Simulation summary

SnS2 (P63/mmc) / DFT (LDA) / reflectivity R(λ = 589 nm) 29.90 % / index of refraction at 589 nm 3.059 / imaginary refractive index (589 nm) 0.990 / index of refraction at 193 nm 1.536 / imaginary refractive index (193 nm) 2.815; vs experiment: SnS2 (P-3m1): refractive index 2.85 (in the basal plane)
In5NiMn4 (P4/mmm, no. 123) / DFT-PBEsol / reflectivity R(λ = 589 nm) 51.35 % / index of refraction at 589 nm 2.591 / imaginary refractive index (589 nm) 2.900 / index of refraction at 193 nm 1.004 / imaginary refractive index (193 nm) 2.559
CdHg3S4 (P-43m, no. 215), keeping the Pb3CdS4 lattice / DFT-r2SCAN / reflectivity R(λ = 589 nm) 32.34 % / index of refraction at 589 nm 3.221 / imaginary refractive index (589 nm) 1.107 / index of refraction at 193 nm 1.858 / imaginary refractive index (193 nm) 1.217
AuCuK2Cl6 (I4/mmm, no. 139) / AM05 (remark: doubtful: the result may have an error that comes from the set-up or the analysis) / reflectivity R(λ = 589 nm) 20.82 %